compound, symmetry, functional, remark, result
HgAl₂PoTe₃, #8, r²SCAN+rVV10, -, calculated band gap 1.50 eV
InAlF4, Ama2, PBE, -, volume 27.4 Å3/atom
Tm₄O₅Te, #164, r2SCAN, 4f moments left out, magnetic moment 0.00 μB per atom
HgAl₂O₄, #58, DD-r²SCANH with spin-orbit coupling, -, calculated band gap 5.18 eV
NaAuO₂ (sodium aurate), #63, r²SCAN+rVV10, -, density 7.38 g cm⁻³; formation energy with respect to competing phases 63 meV per atom; cohesive energy of the solid 3.52 eV per atom
Y₂Al, #62, r2SCAN, -, ΔHf -0.34 eV per atom
Ta3PdS, P4/nmm, PBE, -, density 12.80 g cm⁻³; formation energy with respect to competing phases 50 meV per atom; cohesive energy of the solid 6.72 eV per atom; D(EF) 0.62 per eV per atom
LiNiO2, I41/amd, r2SCAN, -, volume 8.3 Å3/atom
MgBe2P2, P-3m1, "diffusion Monte Carlo on cohesion (with LDA's fixed nodes, against r²SCAN)", -, change in cohesive energy on going from DFT to diffusion QMC -0.24 eV per atom
KMn2As2, I4/mmm, r2SCAN, -, magnetic moment 0.00 μB per atom
Mg₂SbSeI₅, #8, HSE06, -, calculated band gap 2.05 eV
V₂Pt, #139, r2SCAN, -, magnetic moment 0.00 μB per atom
Li₅Cu₃S₄, #111, r²SCANh, -, calculated direct band gap 2.86 eV; density 3.37 g cm⁻³; formation energy with respect to competing phases 23 meV per atom
Co2(BO3)(CO3), P-1, r2SCAN, -, density 4.47 g cm⁻³; formation energy with respect to competing phases 51 meV per atom; cohesive energy of the solid 5.64 eV per atom; D(EF) 0.14 per eV per atom
KPF₆ (potassium hexafluorophosphate), #166, the Bethe-Salpeter equation (on r²SCAN's bands), -, "S1 exciton binding energy (BSE) 2.472 eV; splitting between the lowest singlet and the lowest bright exciton 1123 meV; total oscillator strength of the first bright excitonic transition 2.29 per nm³; f_osc (first bright exciton, optimal polarization) 3.4 per nm³; singlet–triplet energy gap ΔEST 461.6 meV"
Gd₄Pt₅, #189, PBE, -, volume 21.8 Å3/atom